First-principles data

With rev-vdW-DF2, we obtain for the reaction (Cp)* → CHCHCHCHCH* on Ni(111) (remark: not checked against measurements) a reaction energy with each species adsorbed separately of 0.52 eV.
With ωB97M-V without VV10//ωB97X-D3(BJ), we obtain for gaseous B(SiCl3)Cl2 (name: dichloro(trichlorosilyl)borane) a dipole moment μ of 0.91 D.
With r2SCAN+rVV10//rev-vdW-DF2, we obtain for BHOH/Mo(110) (remark: the same calculation in rev-vdW-DF2 missed its lab check) an E_form (ref. BH3(g), H2O(g), H2(g)) of -3.11 eV.
Calculations on gaseous AlMe2(NSi2H6) (name: (disilylamido)dimethylaluminium) with binary-encounter-Bethe (BEB) theory on Hartree-Fock orbitals with an ωB97M-V threshold (remark: not checked against measurements) yield a total EI cross section (10 eV) of 0.0597 Å², a total EI cross section (12 eV) of 0.485 Å², a total EI cross section (15 eV) of 2.31 Å², a total EI cross section (20 eV) of 6.98 Å², a total EI cross section (30 eV) of 13.4 Å² and a total EI cross section (50 eV) of 18.0 Å².
With harmonic transition-state theory on optB88-vdW//rev-vdW-DF2, we obtain for the reaction SiBrCl* → SiBr* + Cl* on Si-terminated Mo3Si(110) (remark: the same calculation in rev-vdW-DF2 missed its lab check on barriers) a 200 °C forward rate constant, log10(k/s⁻¹) of 8.1, a 300 °C forward rate constant, log10(k/s⁻¹) of 8.9, a 400 °C forward rate constant, log10(k/s⁻¹) of 9.5 and a log10(k_rev/s⁻¹) at 300 °C, per site at unit coverages of 9.7.
With r2SCAN ΔSCF on r2SCAN+rVV10 geometries, we obtain for a C atom (in C6H15HfO3; bonded to 3 H and C; one of 3 alike) of the adsorbed product of the step O-H* + Hf(OEt)4 → O-Hf(OEt)3* + EtOH on α-cristobalite SiO2(101) with 4.9 single silanols per nm² (coverage 0.61 per nm²) (remark: not checked against measurements; the product may have lower forms) a core-level C 1s binding-energy shift (relative to C bonded to 3 H and C in gaseous Hf(OEt)4) of -0.35 eV, an initial-state part of the C 1s shift (relative to C bonded to 3 H and C in gaseous Hf(OEt)4) of 0.32 eV and a final-state (screening) part of the C 1s shift (relative to C bonded to 3 H and C in gaseous Hf(OEt)4) of -0.67 eV.
Calculations on an isolated slab with 5 metal-atom layers built from bulk ferroelectric Pca21 ZrO2 in the (111) orientation (c as the polar axis, uptake of 5 H2O per surface in a 46 Å² cell) with one-shot HSE06 on r2SCAN+rVV10 orbitals and geometries (remark: not checked against measurements; some molecules are loosely bound and turn easily; sensitive to the arrangement of H) yield a change in ionization potential relative to the bare film (from the bulk VBM, averaged over both surfaces) of -0.99 eV.
With transition-state theory on HSE06-D3(BJ)//r2SCAN+rVV10, we obtain for tricarbonyl(trimethylenemethane)ruthenium adsorbed on a full inhibitor layer of acetic acid (bound by AcOH + OH* → C2H3O2* + H2O; 5.4 per nm²) on a-Al2O3 with a surface OH coverage of 7.2 per nm² (supercell area 1.11 nm², p_gas = 10 Pa) (remark: not checked against measurements; one patch of a glass that a learned potential made; the reference layer relaxed to a lower form; the slab has a lower form; with estimated vibrations) a lg θ_eq for molecular adsorption at 250 °C, with no reactions considered of -9.5.
With B2GP-PLYP-D3(BJ)//ωB97X-D3(BJ), we obtain for the gas-phase dissociative electron attachment e⁻ + Ru(Me-amd)(CO)2 → Ru(CO)2⁻ + Me-amd (Me-amd: N,N'-dimethylacetamidinato) (remark: not checked against measurements) an E_th (thermochemical, 0 K) of 2.65 eV.
Calculations on an extra Cu atom in borophosphosilicate glass with three B and two P to 14 Si (charge +2, mean over cells' lowest sites) with DFT-r2SCAN (remark: the glass is a bond-switching model) yield a Bader partial charge of copper of 1.32 e and a total spin magnetic moment of 1 μ_B.
Calculations on an O atom (bonded to 1 In, 1 Ga and 1 Zn; 2.86 Å from the defect) at an O vacancy holding one H (charge -1; as H on metal; the missing O was bonded to 1 Ga and 3 Zn; nearest metals Ga at 1.7 Å, Zn at 2.0 Å, Zn at 2.7 Å, Zn at 3.1 Å and Zn at 3.2 Å) in In-Ga-Zn oxide (amorphous, 1:3:6 metal atomic ratio) with DFT-r2SCAN (remark: not checked against measurements; a learned potential made the glass; it may ionize in a larger cell; metals trap two of the electrons, and in HSE06 such forms are almost never as stable as charge +1; without the cell's charged background, about 0.2 eV higher per unit of positive charge; with the core hole its sign may differ) yield a ΔE_B(O 1s, initial state) with respect to the pristine-film O average of 0.15 eV and an initial-state ΔBE(O 1s) vs. the same atom without the defect of -0.07 eV.
Calculations on perovskite CaTiO3 with 6 Y for Ca and 6 Al for Ti in 8 formula units (one quasi-random cell, stress-free, space group Pm) with r2SCAN+rVV10 (remark: not checked against measurements) yield an average length of the bonds to titanium of 1.938 Å, a min. Ti bond length of 1.893 Å, an ECN of Ti of 5.9, a greatest distance of any Ti atom from its ideal site of 0.06 Å and a greatest distance of any O atom from its ideal site of 0.58 Å.
With ωB97M-V/C-PCM//B3LYP-D4, we obtain for the aqueous cleavage of the Si-O bond of SiF2-O in the ring SiF2O(SiH2O)4 (a cluster model of SiO2) by acid hydrolysis with H3O⁺ (associative pathway, 3 additional explicit waters, etchant concentration 1 mol/L) (remark: this method missed its lab check; probably too high, as the hydronium must stay beside the bond) an activation free energy at 25 °C (largest rise from the reactants or any earlier minimum) of 91.4 kJ mol⁻¹ and a log10 of the pseudo-first-order Eyring rate constant per bond in s⁻¹ at 25 °C and 1 mol/L etchant of -3.2.
Calculations on electron-impact ion-pair formation from gas-phase NH2OH giving HONH⁺ and H⁻ (parent molecule: hydroxylamine) with CCSD(T)//ωB97X-D3(BJ) (remark: not checked against measurements) yield an E_th (thermochemical, 0 K) of 12.33 eV.
With ωB97M-V/SMD//B3LYP-D4, we obtain for the Si–Ge bond-breaking step in the wet etching of SiGe (modeled by the Si(GeH3)(OH)2-GeH3 cluster) by aqueous HO2⁻ with retention of the etchant's O–O bond (associative pathway, 3 additional explicit waters, etchant concentration 1 mol/L) (remark: this method missed its lab check; ωB97M-V's barriers for Ge and SiGe are far above those from measured etch rates) an activation free energy at 25 °C (largest rise from the reactants or any earlier minimum) of 35.7 kJ mol⁻¹, a log10 of the pseudo-first-order Eyring rate constant per bond in s⁻¹ at 25 °C and 1 mol/L etchant of 6.5 and a log_10 of the per-bond second-order Eyring rate constant (M⁻¹ s⁻¹) at 25 °C in the dilute limit of 9.4.
Calculations on the gas-phase reaction Al(CH3CH(CH3)O)(CH3)2 + Si(OH)(OSiH3)3 → Al(CH3)2(OH) + Si(OSiH3)3(OCH(CH3)2) (second reactant: a molecular model of a lone silanol; surface modeled: silica) with PW6B95-D3(BJ)//ωB97X-D3(BJ) (remark: not checked against measurements) yield a H(products) − H(reactants) at 298 K of -8.9 kJ mol⁻¹.